- amorphous ternary oxide containing gallium and zinc in a mole ratio of 1 to 1, O atom (bonded to 2 Ga and 2 Zn; 3.92 Å from the defect) at an O vacancy holding two H (charge 0; as two H on metals; the missing O was bonded to 2 Ga and 1 Zn; nearest metals Ga at 1.8 Å, Ga at 1.9 Å, Zn at 2.4 Å, Zn at 2.6 Å and Ga at 3.4 Å): r2SCAN (remark: not checked against measurements; a learned potential made the glass; includes a lasting rearrangement of the glass; with the core hole its sign may differ) initial-state O 1s core-level shift (CLS) from the mean O binding energy in the defect-free film 0.21 eV, initial-state chemical shift of the O 1s XPS binding energy from the same atom's defect-free value 0.11 eV
- amorphous Ga2O3, O atom (bonded to 2 Ga; 2.90 Å from the defect) at an O vacancy with one H 2.3 Å away (charge -1; as H on metal; the missing O was bonded to 3 Ga; the metals nearest to the vacant site are Ga at 1.0 Å, Ga at 1.7 Å, Ga at 3.0 Å, Ga at 3.5 Å and Ga at 3.6 Å): r2SCAN (remark: not checked against measurements; a learned potential made the glass; metals trap two of the electrons; includes a lasting rearrangement of the glass; without the cell's charged background, about 0.2 eV higher per unit of positive charge; with the core hole its sign may differ) initial-state O 1s core-level shift (CLS) from the mean O binding energy in the defect-free film -1.13 eV, initial-state chemical shift of the O 1s XPS binding energy from the same atom's defect-free value -0.38 eV